First-principles data

SmI3O9 (P21/c)
functional: r²SCAN
remark: 4f levels left out
theoretical Eg: 4.06 eV

InKGe (P4/nmm)
functional: r²SCAN
minimum In–Ge interatomic distance: 2.86 Å
minimum K–Ge interatomic distance: 3.46 Å

Al13Au9Ba4 (P-6m2)
functional: r²SCAN
lightness in the CIE L*a*b* color space: 79
a* coordinate in CIELAB color space: 3
CIE b*: 5
chroma C*: 6

Mn9ZrHf2 (R-3m)
functional: r²SCAN
elastic stiffness constant C11: 183 GPa
elastic stiffness constant C12: 17.1 GPa
elastic stiffness constant C13: 34.0 GPa
elastic stiffness constant C33: 188 GPa
elastic stiffness constant C44: 67.9 GPa
elastic stiffness constant C14: 3.2 GPa

Al4Ga3Ba (P4/mmm)
functional: r²SCAN
DOS at the Fermi level: 0.18 per eV per atom

bowieite (Rh2S3)
functional: r²SCAN
Pugh's ratio B/G: 1.84
longitudinal sound velocity: 6.60 km s⁻¹
vt: 3.70 km s⁻¹
Debye-averaged speed of sound: 4.12 km s⁻¹
Debye temperature (ΘD): 489 K
minimum lattice thermal conductivity: 1.2 W/m-K

CaCuSn (P-6m2)
functional: r²SCAN
lightness in the CIE L*a*b* color space: 75
a* coordinate in CIELAB color space: -1
CIE b*: -7
chroma C*: 7

FrHS2O6F2 (C2/c)
functional: r2SCAN shifted to the HSE06 gap
long-wavelength refractive index: 1.50
clamped-ion dielectric permittivity ε(∞): 2.26
refractive index at 589 nm: 1.51
long-wavelength birefringence: 0.039
Δn(589 nm): 0.040
V-number: 84

SrMgRh (I4/mmm)
functional: r²SCAN
lightness in the CIE L*a*b* color space: 76
a* coordinate in CIELAB color space: 1
CIE b*: 7
chroma C*: 7

RuAsP (Pmn21)
functional: r²SCAN
Vzz(Ru): 15.5 ×10²¹ V/m²
asymmetry parameter η of the Ru EFG tensor: 0.85
absolute value of the nuclear quadrupole coupling constant of ruthenium: 173 MHz
frequency of the uppermost Ru NQR line: 46.8 MHz
Vzz(As): -18.6 ×10²¹ V/m²
asymmetry parameter η of the As EFG tensor: 0.84

Pr3TiSb5 (P63/mcm)
functional: r2SCAN+rVV10
E_form: -1.09 eV/atom

Pt3In2Si (Cmcm)
functional: r²SCAN
Pt 5d partial density of states at the Fermi level per eV per Pt atom: 0.18
In 5s partial density of states at the Fermi level per eV per In atom: 0.062
In 5p partial density of states at the Fermi level per eV per In atom: 0.29
Si 3p partial density of states at the Fermi level per eV per Si atom: 0.27

La2RhPt7P (Amm2)
functional: r²SCAN
number of electrons in occupied 5d states per La atom: 2.0
barycentre of the filled part of the La 5d band referenced to the Fermi energy: -3.23 eV
number of electrons in occupied 4f states per La atom: 0.2
barycentre of the filled part of the La 4f band referenced to the Fermi energy: -2.16 eV
number of electrons in occupied 4d states per Rh atom: 8.4
barycentre of the filled part of the Rh 4d band referenced to the Fermi energy: -2.32 eV

Au2Pt4Pd (Cmmm)
functional: r²SCAN
Vzz(Pd): 3.65 ×10²¹ V/m²
asymmetry parameter η of the Pd EFG tensor: 0.01
absolute value of the nuclear quadrupole coupling constant of palladium: 58.2 MHz
frequency of the uppermost Pd NQR line: 17.5 MHz

Ti2KCl6 (C2/m)
functional: r2SCAN+U+rVV10 shifted to the HSE06 gap
long-wavelength refractive index: 2.12
clamped-ion dielectric permittivity ε(∞): 4.48
refractive index at 589 nm: 1.61
long-wavelength birefringence: 0.920
Δn(589 nm): 0.636
threshold energy for direct absorption of 1 per micrometer: 0.98 eV

Co4BiO8 (C2/m)
functional: r2SCAN+U
net spin moment: 0.08 μ_B/atom

YbCmV2O8 (I-4m2)
functional: r²SCAN
E_form: -3.11 eV/atom

Sr2TlIO6 (R3)
functional: r²SCAN
atomic volume: 17.1 A^3/atom

ZnCa2AsP (Cmc21)
functional: r²SCAN
bulk modulus K: 56 GPa

AcPbO2I (P21/m)
functional: r²SCAN
r2SCAN gap without SOC: 3.32 eV

TaTiAcO6 (C2)
functional: r²SCAN
minimum Ti–O interatomic distance: 1.89 Å
minimum Ta–O interatomic distance: 1.93 Å
minimum Ac–O interatomic distance: 2.52 Å

MgCuBiS3 (P21/m)
functional: r2SCAN shifted to the HSE06 gap
long-wavelength refractive index: 3.21
clamped-ion dielectric permittivity ε(∞): 10.3
refractive index at 589 nm: 3.66
long-wavelength birefringence: 0.484
Δn(589 nm): 0.938
threshold energy for direct absorption of 1 per micrometer: 1.46 eV

Sc2TeS2 (Immm)
functional: r2SCAN+rVV10
dE_g/dP: -85.4 meV/GPa
theoretical band-gap deformation potential dE_g/d ln V: 4.64 eV
theoretical direct band gap deformation potential ∂Eg,dir/∂ln V: 1.61 eV
inverse volume compressibility: 54.4 GPa

PdAu8Al6 (R-3)
functional: r²SCAN
absorptive part ε2 of the interband dielectric function averaged from 800 to 2500 nm: 49